Simulation summary

Within LDA, InMgF₅ [C2/c, no. 15] (remark: doubtful) is found to have a hole mass (harmonic mean over directions) of 3.687 m_e.